DFT results

a Ge vacancy near the interface of SiO2 on Si0.75Ge0.25(110) strained to Si, 8.7 Å into the Si0.75Ge0.25 from interface 1, at a site bonded to 2 Ge + 2 Si by HSE06 (remark: one site in one model; shallow levels aren't counted) → stable charge state at the VBM of Si0.75Ge0.25 0.00 e, most stable defect charge when the Fermi energy is at the bottom of the Si0.75Ge0.25 conduction band -2 e